With DFT (r2SCAN), we obtain for NaEuPd4 (F-43m) a site moments (Eu) of 6.73 μB and a site moments (Pd) of -0.05 μB.